Computed values

[RPBE ΔSCF on r²SCAN+rVV10 geometries] Ru(0001) slab with H adatoms in threefold fcc sites at full monolayer coverage, C atom (in C16H41HfN4, which has no bond to the surface; bonded to 2 H, N and C; C-N 1.46 Å, C-C 1.53 Å; one of 5 alike) of reacted Hf(NEt2)4 (turned into C16H41HfN4 (with H from the slab, with no bond to the surface)), coverage 0.63 per nm² (remark: its lab check passed, but had no case like this; other products may be lower; the hole is probably overscreened in this small cell; a charge-transfer final state, so the main line may lie higher): C 1s BE (vs. EF, one-point calibration to experiment) = 286.64 eV